formula & symmetry & functional & remark & bulk over shear modulus & longitudinal sound speed [km/s] & transverse sound speed [km/s] & mean sound speed [km/s] & Debye temperature [K] & minimum lattice thermal conductivity [W/(m K)] \\
\hline
trigonal Ba$_3$Ag$_2$Zn$_2$Sb$_4$ & P$\bar{3}$m1, No. 164 & r2SCAN+rVV10 & metallic, and in good metals electrons carry most of the heat & 1.89 & 3.55 & 1.98 & 2.20 & 211 & 0.43 \\
tetragonal Y$_3$AsP$_2$ & I4/mmm, No. 139 & r2SCAN meta-GGA & metallic, and in good metals electrons carry most of the heat & 1.41 & 5.97 & 3.61 & 3.99 & 414 & 0.89 \\
tetragonal LiTlHg$_2$S$_4$ & I$\bar{4}$2m, No. 121 & r2SCAN+rVV10 & - & 3.60 & 3.23 & 1.45 & 1.64 & 168 & 0.41 \\
monoclinic YSc$_2$In$_3$Se$_6$ & C2/m, No. 12 & r2SCAN+rVV10 & - & 1.70 & 3.93 & 2.25 & 2.50 & 251 & 0.53 \\
tetragonal La$_2$O$_2$Te & I4/mmm, No. 139 & r2SCAN meta-GGA & - & 2.01 & 4.31 & 2.35 & 2.63 & 277 & 0.63 \\
orthorhombic LaFe$_2$GeC & Cmcm, No. 63 & r2SCAN meta-GGA & metallic, and in good metals electrons carry most of the heat & 1.68 & 5.25 & 3.02 & 3.36 & 397 & 0.99 \\
cubic LiScNiSn & F$\bar{4}$3m, No. 216 & r2SCAN meta-GGA & - & 1.38 & 5.62 & 3.41 & 3.77 & 450 & 1.1 \\
tetragonal Ca$_2$Cu$_4$ZnGe$_3$ & P$\bar{4}$m2, No. 115 & r2SCAN meta-GGA & metallic, and in good metals electrons carry most of the heat & 2.24 & 4.79 & 2.54 & 2.83 & 328 & 0.83 \\